Calculated properties

formula & symmetry & system & functional & result \\
\hline
Zr & P6_3/mmc & silicon hopping between interstitial positions & r²SCAN & local magnetic moment on Si in the most stable configuration 0.0 Bohr magnetons; relaxation volume in the lowest-energy state 20.3 Å³; minimum Si-Zr distance in the ground state 2.51 Å \\
CuAl2 & I4/mcm & Si migration by the vacancy mechanism, on Al's site, paired with a vacancy of Al & r²SCAN & m_Si at the TS 0.0 Bohr magnetons; relaxation volume at the saddle point 2.6 Å³; nearest silicon-copper distance at the transition state 2.40 Å; nearest silicon-aluminum distance at the transition state 2.61 Å \\